formula; symmetry; case; theory; remark; result
reduced-density amorphous InGaZnO4 (ρ = 5.24 g cm⁻³); -; "In atom (with a share of the trapped electrons; neighbours O at 2.27, 2.41 and 2.46 Å; nearest metal Ga at 3.30 Å; 2.51 Å from the defect) at interstitial H (charge -1; as a hydroxyl; nearest metals Zn at 2.5 Å, In at 2.5 Å, In at 2.6 Å, Zn at 2.6 Å and In at 3.6 Å)"; HSE06 on r2SCAN geometries; "such values missed their lab check, which had only other elements; a learned potential made the glass; metals trap two of the electrons, and in HSE06 such forms are almost never as stable as charge +1; includes a lasting rearrangement of the glass; the sign means little, as η is near 1"; "indium-115 quadrupolar coupling C_Q 213 MHz; η (EFG) 0.89"
ZrB2; P6/mmm; Co migration by the vacancy mechanism, on Zr's site, paired with a vacancy of Zr; r²SCAN; -; "cobalt Bader net charge in the minimum-energy state 0.68 e; m_Co, lowest-energy state 2.16 μ_B; ground-state relaxation volume -8.7 Å3; shortest Co-B distance in the lowest-energy state 2.42 Å; shortest Co-Zr distance in the lowest-energy state 3.14 Å"
dimer-reconstructed Si(100)-(2×1) surface with each dimer atom capped by one H; -; "etch step (*Si)SiF3 + HF(g) + NH3(g) → *SiH + NH3(g) + SiF4(g) (HF breaking the last Si-Si back bond, with NH3 as the proton's relay; once the site has reacted with 2 HF), 1.18 nm² cell"; RPBE//r2SCAN+rVV10; not checked against measurements; "initial-state coadsorption energy E_coads for both molecules (negative values indicate binding) -0.46 eV; ΔE (separated reactants → separated products) -1.81 eV; final-state energy before desorption, relative to the separated reactants -1.44 eV; E_des,total (both gaseous products) -0.37 eV"
CO2 adsorbed on bare monoclinic HfO2(-111); -; coverage 0.76 per nm², intact; r2SCAN+rVV10; -; "shortest C_ads–Hf_surf bond distance 2.52 Å; shortest O_ads–Hf_surf bond distance 2.20 Å; shortest C_ads–O_surf bond distance 1.33 Å; largest change in C–O bond distance upon adsorption 0.108 Å"
Al in place of one Rh atom in the top plane of the Rh(110) surface; -; -; BEEF-vdW on rescaled rev-vdW-DF2 geometries; "the same calculation in rev-vdW-DF2 missed its lab check on pure metals; reference state: run without spin, though it may be magnetic"; segregation energy ΔE_seg referenced to a like site 5.2 Å beneath the surface (negative values favour this site) -0.22 eV
bare α-Al2O3(0001); -; "C atom (in CH3; bonded to 3 H, and to Al of the surface) of reacted SiMe3F (split into C2H6FSi (on Al and O) and CH3 (on Al)), coverage 0.73 per nm²"; r2SCAN+rVV10; other products may be lower; "minimum C–H bond length 1.09 Å; longest C–H bond length 1.10 Å; length of the C-Al bond to the substrate 1.97 Å; height above the topmost non-hydrogen atom of the adsorbate-free surface 2.6 Å"
the aqueous cleavage of the In-Sb bond of InCl2(H2O)-SbH2 (a cluster model of InSb) by OH⁻; -; 3 further explicit waters, etchant at 1 mol/L, hydrolysis; ωB97M-V/C-PCM//B3LYP-D4; "this method missed its lab check; includes the metal's uptake of water; the metal may hold too few waters"; "Gibbs free energy of the reactant complex relative to the separated reactants at 25 °C -55.3 kJ mol⁻¹; Gibbs energy of the intermediate relative to the separated reactants (with the bond broken and no new group other than water on the metal, 25 °C) 37.9 kJ/mol; G_rel of the 2nd TS (H transfer, 25 °C, reference: reactants at infinite separation) 53.7 kJ mol⁻¹; ΔG of the product complex vs. separated reactants (25 °C) -10.3 kJ mol⁻¹"
oxidation of the Ge–Ge bond in the germanium cluster model Ge(GeH3)3–GeH3 by peracetic acid in aqueous solution; -; 3 further explicit waters, etchant at 1 mol/L, one-step oxidation; ωB97M-V/C-PCM//B3LYP-D4; this method missed its lab check; "Gibbs free energy of the reactant complex relative to the separated reactants at 25 °C 41.8 kJ mol⁻¹; ΔG of the product complex vs. separated reactants (25 °C) -301.4 kJ mol⁻¹"
gaseous Mo(iPrCp)H2; -; name: dihydrido(isopropylcyclopentadienyl)molybdenum; ωB97M-V//ωB97X-D3(BJ); -; energy change of the cation on relaxation from the neutral geometry (with rearrangement) -1.32 eV
bare Mo(110) surface; -; "reaction SiH3(NiPr2) → SiH3* + NiPr2* (SiH3(NiPr2) = (diisopropylamino)silane) at a full inhibitor layer of butanethiol (bound by BuSH → C4H9S* + ½ H2; 5.9 per nm²), less one molecule per cell,, 1.54 nm² cell, gas at 10 Pa"; transition-state theory on rev-vdW-DF2//r2SCAN+rVV10; "not checked against measurements; from a constrained structure, not a true saddle; the inhibitors move aside, over an unknown barrier; with estimated vibrations"; log k (base 10, k in s⁻¹) for the surface reaction from the adsorbed state at 250 °C -14.0
surface reaction MoCl4* + SiI3* ⟶ MoCl3* + SiClI3* on the Si-terminated tetragonal MoSi2(112) slab; -; -; harmonic transition-state theory on RPBE//rev-vdW-DF2; "the surface itself rearranges; further bonds break past the saddle"; "log10 of the forward rate constant in site⁻¹ s⁻¹ at 200 °C and unit coverages 5.8; log10 of the forward rate constant in site⁻¹ s⁻¹ at 300 °C and unit coverages 7.0; log10 of the forward rate constant in site⁻¹ s⁻¹ at 400 °C and unit coverages 7.9"
CH2C(N)CHO/Cu(111); -; -; optB88-vdW//rev-vdW-DF2; the same calculation in rev-vdW-DF2 missed its lab check; formation energy relative to CH4(g), NH3(g), H2O(g) and H2(g) 4.88 eV